{"formula": "tetragonal ordered Mg0.25Zn0.75Ni", "sg": "P4/mmm", "xc": "MACE-MPA-0 (machine-learned potential)", "remark": "without LO-TO splitting", "highest-frequency Γ mode without LO–TO splitting [cm⁻¹]": 305}
{"formula": "InAlW2O8", "sg": "P-3m1", "xc": "MACE-MPA-0 (machine-learned potential)", "remark": "without LO-TO splitting", "highest-frequency Γ mode without LO–TO splitting [cm⁻¹]": 981}
{"formula": "Au2Ag2SnBi", "sg": "Cmcm", "xc": "PET-OMat-S (machine-learned potential)", "remark": "without LO-TO splitting", "highest-frequency Γ mode without LO–TO splitting [cm⁻¹]": 150}
{"formula": "rhombohedral BiIn2FeO6", "sg": "R3", "xc": "PBEsol", "remark": "not the ground state; without LO-TO splitting", "highest-frequency Γ mode without LO–TO splitting [cm⁻¹]": 572}
{"formula": "triclinic HgMn2Zn2STe4", "sg": "P1", "xc": "SevenNet-0 (machine-learned potential)", "remark": "without LO-TO splitting", "highest-frequency Γ mode without LO–TO splitting [cm⁻¹]": 269}
{"formula": "tetragonal SrEu4Mg", "sg": "P4/mmm", "xc": "PBEsol", "remark": "without LO-TO splitting", "highest-frequency Γ mode without LO–TO splitting [cm⁻¹]": 186}
{"formula": "orthorhombic RhFe3", "sg": "Pmmn", "xc": "MACE-MPA-0 (machine-learned potential)", "remark": "without LO-TO splitting", "highest-frequency Γ mode without LO–TO splitting [cm⁻¹]": 179}
{"formula": "monoclinic CdZn4Se3Te2", "sg": "Cm", "xc": "PBEsol", "remark": "without LO-TO splitting", "highest-frequency Γ mode without LO–TO splitting [cm⁻¹]": 212}